DFT results

With r2SCAN meta-GGA, we obtain for a Zn atom (bonded to 4 O; to 5 O without the defect; 3.58 Å from the defect) at interstitial H (charge +1; as a hydroxyl; nearest metals Ga at 2.5 Å, In at 2.7 Å, In at 2.7 Å, In at 2.8 Å and Zn at 3.1 Å) in reduced-density amorphous InGaZnO4 (ρ = 5.53 g cm⁻³) (remark: such values missed their lab check; a learned potential made the glass) an electric quadrupole interaction constant C_Q(⁶⁷Zn) of -18.5 MHz and a quadrupole asymmetry parameter η of 0.55.